Calculated properties

Within r2SCAN, Ca6Ag5PdAl9 [P1] (far pair) is found to have a shortest distance between the two Pd atoms of 5.428 Å.
triclinic Pt11PdTe6 [P1, triclinic] (dopants far apart) was studied in r2SCAN, where its shortest distance between the two Pd atoms equals 4.442 Å.